According to r2SCAN, Ru (space group P63/mmc) (in compression along [10-10], other stresses relaxed) (remark: past the first instability in r2SCAN) has a transverse strain (along [-12-10], at 11% compressive strain) of 6.1 %, a transverse strain (along [-12-10], at 12% compressive strain) of 7.8 %, a transverse strain (along [-12-10], at 12.2% compressive strain) of 8.4 %, a transverse strain (along [-12-10], at 12.5% compressive strain) of 9.3 % and a transverse strain (along [-12-10], at 12.8% compressive strain) of 9.7 %.

According to LAK + Landauer transport, a contact between two (010) faces of CuAl in the C2/m structure separated by 7.4 fluorine atoms per square nanometre (stacking from bottom to top, close-packed rows parallel) (remark: the same calculation in r2SCAN missed its lab check on sharp joins of pure metals; an idealized interface; a lower structure may exist) has a specific resistance of 1.19 fΩ m², a mean electron reflection probability of 42.7 % and a Landauer conductance per area of 0.3598 ×10¹⁵ S/m².

At the LAK level, PuNi3-type YIr<sub>3</sub> (DFT-r2SCAN optimised crystal structure) shows a mean Fermi velocity of 2.90 ×10⁵ m/s.

According to ωB97M-V/C-PCM//B3LYP-D4, the aqueous cleavage of the Si-N bond of Si(NHSiH3)2(NH2)-NH2 (a cluster model of silicon nitride) by HF with H3O⁺ (3 further explicit waters, etchant at 1 mol/L, its parts already together, associative path) (remark: this method missed its lab check) has a Gibbs energy of the reactant complex relative to the separated reactants (25 °C) of -29.1 kJ/mol, a Gibbs energy of the first transition state relative to the separated reactants (Si-F forms and 2 H transfers, 25 °C) of -17.0 kJ/mol, a Gibbs energy of the first intermediate relative to the separated reactants (adduct, 25 °C) of -56.6 kJ/mol, a Gibbs energy of the second intermediate relative to the separated reactants (adduct, 25 °C) of -107.6 kJ/mol and a Gibbs energy of the product complex relative to the separated reactants (25 °C) of -159.9 kJ/mol.

According to RPBE, Co on Ru's site in Ru2Al3 (space group I4/mmm) (remark: not checked against measurements) has a formation energy relative to that of Co's most stable site (extreme Ru-rich limit, where a native defect costs no energy) of 0.85 eV, a formation energy relative to that of Co's most stable site (extreme Al-rich limit, where a native defect costs no energy) of 0.00 eV and a formation energy relative to that of Co's most stable site (chemical potentials midway between their two extremes) of 0.00 eV.

At the rev-vdW-DF2 level, Ir(CH2CHCHCH2)Cp adsorbed on Ir(211) (remark: this method missed its lab check on binding energies) shows a harmonic free energy of adsorption at 10 Pa (200 °C) of -3.04 eV, a harmonic free energy of adsorption at 10 Pa (300 °C) of -2.74 eV and a harmonic free energy of adsorption at 10 Pa (400 °C) of -2.43 eV.

At the LDA level, cation–anion co-doped tetragonal ZrO<sub>2</sub> (P42/nmc) with Nb on 12.5% of cation sites and N on 6.25% of anion sites (no applied stress, one SQS realization with cell contents Zr<sub>28</sub>Nb<sub>4</sub>O<sub>60</sub>N<sub>4</sub>) (remark: not checked against measurements) shows a mean optical permittivity of 6.01.

According to HSE06, a cadmium dopant on a silicon site (Cd<sub>Si</sub>) in β-silicon nitride (spin state with total moment 1 μB for defect charge +1 and 2 μB for defect charge 0) (remark: the spin is unsure) has a mass-weighted displacement ΔQ between the charge states (+1/0) of 4.44 amu^½ Å and a largest displacement of an atom between the charge states (+1/0) of 0.79 Å.

At the r2SCAN+rVV10 level, a surface Ge atom (bonded to 3 Ge, and to F of the adsorbate; 0.4 Å below the adsorbate-free surface's top heavy atom; one of 3 alike) beside reacted ClF3 (split into Cl (on Ge) and 3 × F (on Ge)) on unpassivated germanium (100) in the p(2×2) tilted-dimer structure (adsorbate coverage of 0.78 per nm²) (remark: other products may be lower) shows a shortest bond length Ge-Ge of 2.45 Å, a longest bond length Ge-Ge of 2.53 Å and a bond length Ge-F (to the adsorbate) of 1.75 Å.

At the r2SCAN ΔSCF on r2SCAN+rVV10 geometries level, a Hf atom (bonded to 4 Cl, and to 2 O of the surface) of intact adsorbed HfCl4 on bare monoclinic ZrO2(-111) (coverage 0.75 per nm²) (remark: not checked against measurements; partly dissociated, with a bond stretched by over 18%; less sure for a transition metal in a compound) shows a core-level Hf 4f7/2 binding-energy shift (relative to Hf bonded to 4 Cl in gaseous HfCl4) of -2.17 eV, an initial-state part of the Hf 4f7/2 shift (relative to Hf bonded to 4 Cl in gaseous HfCl4) of -0.86 eV and a final-state (screening) part of the Hf 4f7/2 shift (relative to Hf bonded to 4 Cl in gaseous HfCl4) of -1.31 eV.

At the transition-state theory on optB88-vdW//r2SCAN+rVV10 level, tetrakis(ethylmethylamido)hafnium adsorbed on a full inhibitor layer of butanethiol (bound by BuSH + OH* → C4H9S* + H2O; 3.3 per nm²), less one molecule per cell, on amorphous HfO<sub>2</sub> with 6.7×10¹⁴ OH/cm² (1.19 nm² slab cell, gas phase at 10 Pa) (remark: not checked against measurements; one patch of a glass that a learned potential made; with estimated vibrations) shows a log10 of the equilibrium fractional coverage by the intact molecule, ignoring reactions (250 °C) of -3.0.

At the HSE06 level, O_i in amorphous InGaZnO<sub>4</sub> with a low mass density of 4.75 g/cm³ (at a site where it rests at charge 0 as a peroxide ion, with O bonded to Zn at 1.96 Å, Ga at 2.13 Å, and O bonded to Zn at 2.02 Å, In at 2.16 Å, Fermi level at the conduction band minimum, against ½O2) (remark: a learned potential made the glass; not checked against measurements, and a related check on crystals missed; a single hole may be bound too weakly; one site in one model) shows a formation energy (charge -1) of -0.18 eV.

At the r2SCAN with HSE06 band edges level, an iridium dopant on a silicon site (Ir<sub>Si</sub>) in ordered Ge<sub>0.25</sub>Si<sub>0.75</sub> (space group P-4m2, #115) (at the 1c lattice site of an ordered alloy, with 4 silicon neighbours averaging 2.36 Å from the site, grown to favour this defect most, with iridium at a chemical potential of -1.78 eV and silicon at 0 eV, taking the pure elements as zero) (remark: not checked against measurements) shows a formation energy with Fermi level at valence band top (charge +1) of 1.63 eV, a formation energy with Fermi level at valence band top (charge 0) of 2.14 eV, a formation energy with Fermi level at valence band top (charge -1) of 2.96 eV and a formation energy with Fermi level in mid gap of 2.09 eV.

According to r2SCAN + T-matrix and Boltzmann transport, Sb on Si's site in zinc-blende GeSi (space group F-43m) (ordered model, charge +1, no free-carrier scattering, 1e20 defects/cm³) (remark: this method missed its lab check on dopants that give free carriers; the real, disordered material conducts heat much less well) has a lattice thermal conductivity at 300 K (free paths limited by boundaries to 20 nm) of 8.41 W/(m K), a lattice thermal conductivity at 300 K (free paths limited by boundaries to 100 nm) of 17.9 W/(m K) and a lattice thermal conductivity at 300 K (free paths limited by boundaries to 1000 nm) of 31.4 W/(m K).

According to ωB97M-V//PBE0-D3(BJ), the gas-phase reaction MoI3 + SiH4 → MoHI2 + SiH3I (remark: not checked against measurements; the saddle lies below the separated products; oxidative addition wasn't searched) has an activation enthalpy at 298 K (one step, from separated reactants) of 44.7 kJ/mol, a Gibbs energy of activation at 298 K and 1 bar (one step, from separated reactants) of 88 kJ/mol, a Gibbs energy of activation at 500 K and 1 bar (one step, from separated reactants) of 117 kJ/mol and a Gibbs energy of activation at 700 K and 1 bar (one step, from separated reactants) of 147 kJ/mol.

At the HSE06 on r2SCAN+rVV10 geometries level, Zr-doped anatase TiO<sub>2</sub> (5 Zr replacing Ti per 8 f.u.) (single SQS, relaxed to zero stress) (remark: the same calculation in r2SCAN+rVV10 missed its lab check; these methods wrongly put other TiO2 phases below rutile) shows an energy relative to the rutile phase of -94.9 meV per formula unit.

At the ωB97X-D3(BJ) level, gaseous Ge(OH)4 (name: tetrahydroxygermane) shows a Ge-O distance (center to ligand) of 1.757 Å, a smallest O-Ge-O angle of 106 degrees and a largest O-Ge-O angle of 116 degrees.

At the r2SCAN+rVV10 level, substitutional Au on the Pd site in a freestanding pentagonal PdS<sub>2</sub> monolayer (remark: a lower bound, as the guest's own compounds aren't counted; not checked against measurements) shows a formation energy when neutral (S-rich, with Au from fcc Au) of 0.82 eV and a formation energy when neutral (Pd-rich, with Au from fcc Au) of 1.47 eV.

At the ωB97M-V/SMD//B3LYP-D4 level, the reaction of the HF<sub>2</sub>⁻ anion with Ge(GeH<sub>3</sub>)<sub>2</sub>(OH)–SiH<sub>3</sub> (model compound for SiGe) that cleaves the Ge–Si linkage in water (microsolvated by 3 extra waters, 1 mol/L etchant, associative route, not the most favorable path found) (remark: this method missed its lab check; ωB97M-V's barriers for Ge and SiGe are far above those from measured etch rates) shows a Gibbs energy barrier at 25 °C (largest rise from the reactants or any minimum reached first) of 148.4 kJ/mol.

According to CCSD(T)//ωB97X-D3(BJ), the protonolysis reaction MoO<sub>2</sub>I<sub>2</sub>(g) + HCOOH(g) → MoO<sub>2</sub>(HCOO)I(g) + HI(g) (remark: the same calculation in ωB97M-V missed its lab check on transition metals' reaction enthalpies) has a reaction enthalpy at 298 K of 25.9 kJ/mol.

At the optB88-vdW//r2SCAN+rVV10 level, the reaction RuCpEt(CO)2 → Ru(C5H5)Et(CO)* + CO (RuCpEt(CO)2 = dicarbonyl(cyclopentadienyl)(ethyl)ruthenium) on amorphous Al<sub>2</sub>O<sub>3</sub> with 7.2×10¹⁴ OH/cm² (lateral cell area: 1.11 nm²) (remark: r2SCAN+rVV10 missed its lab check on barriers; one patch of a glass that a learned potential made; the slab has a lower form) shows a transition-state energy (relative to the separated reactants) of 0.96 eV.

According to r2SCAN, a Zn atom (bonded to 4 O; 3.88 Å from the defect) (the lower in shift of 2 such) at an O vacancy (charge 0; the missing O was bonded to 1 In and 3 Zn; nearest metals Zn at 1.4 Å, Zn at 1.8 Å, In at 2.0 Å, Zn at 2.5 Å and Zn at 3.1 Å) in amorphous In-Zn oxide (In:Zn = 1:3) (remark: not checked against measurements; a learned potential made the glass; the structure isn't a minimum in HSE06; with the core hole its sign may differ) has an initial-state Zn 1s binding-energy shift (relative to its element's mean in the defect-free film) of -0.16 eV and an initial-state Zn 1s binding-energy shift (relative to the same atom without the defect) of 0.10 eV.

At the ωB97M-V/SMD//B3LYP-D4 level, the fourth transition state in the aqueous cleavage of the Si-N bond of Si(OH)3-NH2 (a cluster model of silicon nitride) by F⁻ (2 further explicit waters, etchant at 1 mol/L, associative path; at this point: Si-N breaks) shows a Si-N Wiberg bond order (bond to the leaving group) of 0.21, an intrinsic atomic orbital charge on the central Si of 1.88 e and an intrinsic atomic orbital charge on the leaving N of -0.81 e.

At the LAK on r2SCAN geometries level, a Zn atom (neighbours O at 1.93, 1.97 and 1.98 Å; nearest metal In at 3.01 Å; 1.7 Å from the defect) at an O vacancy (charge +1; the missing O was bonded to 3 In and 1 Zn; nearest metals Zn at 1.7 Å, In at 2.1 Å, In at 2.4 Å, In at 2.7 Å and In at 3.4 Å) in non-crystalline In–Ga–Zn oxide with [In]:[Ga]:[Zn] = 3:1:2 (remark: not checked against measurements; a learned potential made the glass; it may ionize in a larger cell; the isotropic part lacks core polarization; this form is never the stable one in HSE06) shows an isotropic ⁶⁷Zn hyperfine coupling of 76.0 MHz, a principal ⁶⁷Zn hyperfine value (smallest in size) of 68.7 MHz, a principal ⁶⁷Zn hyperfine value (middle in size) of 69.6 MHz and a principal ⁶⁷Zn hyperfine value (largest in size) of 89.5 MHz.

According to HISS, a germanium dopant on a nitrogen site (Ge<sub>N</sub>) in gallium nitride (spin state with total moment 1 μB for defect charge 0 and 0 μB for defect charge -1) (remark: this method missed its lab check) has a transition level above valence band (0/-1) of 2.18 eV and a transition level below conduction band (0/-1) of 1.87 eV.

At the r2SCAN-D4//ωB97X-D3(BJ) level, the ionizing electron–W(CO)<sub>4</sub>(PF<sub>3</sub>) collision in the gas phase that yields the W(CO)<sub>4</sub> cation, a neutral PF<sub>3</sub> fragment and 2 free electrons (remark: not checked against measurements) shows a thermochemical threshold energy at 0 K of 10.19 eV.

According to PBE0-D3(BJ), the gas-phase reaction Hf(OEt)4 → Hf(OEt)3 + OEt has a Hf-O distance to the leaving ligand in the reactant of 1.918 Å, a total Wiberg-Mayer bond order to the leaving ligand of 0.96, a relaxed force constant of the bond that breaks of 390 N/m, a Bader charge on the leaving ligand in the reactant of -0.67 e and an electronic dissociation energy to unrelaxed fragments of 505 kJ/mol.

At the transition-state theory with Eckart tunneling on ωB97M-V//ωB97X-D3(BJ) level, the gas-phase addition MoO2F2 + HI → MoO(OH)F2I (remark: not checked against measurements; may be far slower at low pressure) shows a log10 of the reaction probability per collision (100 °C, high-pressure limit) of -12.2, a log10 of the reaction probability per collision (200 °C, high-pressure limit) of -10.6, a log10 of the reaction probability per collision (300 °C, high-pressure limit) of -9.4 and a log10 of the reaction probability per collision (400 °C, high-pressure limit) of -8.6.

At the ωB97M-V//ωB97X-D3(BJ) level, the gas-phase dissociative ionization e⁻ + OMCTS → C8H23O4Si4⁺ (SMILES [CH2][Si]1(C)O[Si](C)(C)O[Si](C)(C)O[Si](C)(C)O1) (rearranged) + H + 2 e⁻ (parent molecule: octamethylcyclotetrasiloxane) (remark: not checked against measurements) shows a thermochemical threshold energy at 0 K of 9.55 eV.

According to rev-vdW-DF2, Mo(CH<sub>3</sub>C(CH<sub>2</sub>)(CH<sub>3</sub>)N)/Mo<sub>3</sub>Si(110) (Si-terminated) (remark: this method missed its lab check) has a formation energy (against Mo(s), CH4(g), NH3(g) and H2(g)) of 3.20 eV.

At the ωB97M(2)//PBE0-D3(BJ) level, the gas-phase reaction Cu(OEt) → Cu(OH) + C2H4 (remark: not checked against measurements) shows a reaction enthalpy at 298 K of 51.7 kJ/mol.

According to r2SCAN+rVV10, tetragonal (P42/nmc) Hf<sub>0.5</sub>Zr<sub>0.5</sub>O<sub>2</sub> co-doped with Y on 6.25% and Ga on 6.25% of the cation sites, with compensating vacancies on 3.12% of the O sites (no applied stress, one SQS realization with cell contents Hf<sub>14</sub>Zr<sub>14</sub>Y<sub>2</sub>Ga<sub>2</sub>O<sub>62</sub>) has a volume per cation site of 33.25 Å³.